Calculated properties

G0W0@ωB97X-D3(BJ)//ωB97X-D3(BJ) run on gaseous cod, name: 1,5-cyclooctadiene (remark: not checked against measurements) finished: vertical ionization energy from occupied level 15 (counted from the HOMO, degenerate levels as one) = 21.7 eV, vertical ionization energy from occupied level 16 (counted from the HOMO, degenerate levels as one) = 22.2 eV, vertical ionization energy from occupied level 17 (counted from the HOMO, degenerate levels as one) = 24.4 eV, vertical ionization energy from occupied level 18 (counted from the HOMO, degenerate levels as one) = 25.9 eV